{"formula": "orthorhombic Hf3TiN2", "sg": "Amm2, no. 38", "xc": "r²SCAN", "ΔE_f [eV/atom]": -1.35}